Computed values

Crystal	Symmetry	Case	Method	Magnetic moment per atom [μB per atom]
Fe3 Ni2 Pd3 Pt1	Cm	-	PBEsol	1.3
Fe1 Pd1 Rh1 Zn1	F4̄3m	(110) face, t_film = 8.4 Å	HSE06	1.0
Mn7 P4	P6̄m2	-	OFR2	1.5
Mn5ZnGa4	P4/mmm	-	LDA	1.2